compound  system  method  remark  E$_a$ for diffusion [eV]
one additional Ar atom incorporated in an amorphous Ti$_{37}$Al$_{27}$C$_{36}$ matrix  in one cell, at the highest saddle of the easiest endless path, with nearby atoms Al 2.55, Al 2.60, Al 2.65, Al 2.85, Al 3.07, Al 3.11, Al 3.22, Ti 3.45, Ti 3.56 Å away, without zero-point energy  RPBE on rescaled r2SCAN geometries  not checked against measurements; a site's energy may be too low, if the glass itself settled; a most stable site has a host atom moved to another place, and a lower one may have been missed; for H in metallic glasses such barriers are mostly above the measured ones; a learned potential made the glass  2.46
an extra F atom in amorphous W36Si14N50  in one cell, at the highest saddle of the easiest endless path, with nearby atoms W 2.11, N 2.20, N 2.25, W 2.29, N 2.30, W 2.48 Å away, without zero-point energy  PBEsol on rescaled r2SCAN geometries  not checked against measurements; the glass itself settled at a site, which makes this unsure; a most stable site has a host atom moved to another place, and a lower one may have been missed; an unconverged hop may be higher; for H in metallic glasses such barriers are mostly above the measured ones; a learned potential made the glass  3.35
one additional Ar atom incorporated in an amorphous WN matrix  in one cell, at the highest saddle of the easiest endless path, with nearby atoms W 2.22, N 2.35, N 2.41, W 2.47, N 2.54 Å away, without zero-point energy  r²SCAN  not checked against measurements; a most stable site has a host atom moved to another place, and a lower one may have been missed; for H in metallic glasses such barriers are mostly above the measured ones; a learned potential made the glass  4.87
one additional N atom incorporated in an amorphous Ru$_{72}$B$_{28}$ matrix  in one cell, at the highest saddle of the easiest endless path, with nearby atoms Ru 1.90, Ru 1.92, Ru 2.00, Ru 2.03, B 2.05 Å away, without zero-point energy  PBEsol on rescaled r2SCAN geometries  not checked against measurements; a most stable site has a host atom moved to another place, and a lower one may have been missed; for H in metallic glasses such barriers are mostly above the measured ones; a learned potential made the glass  1.60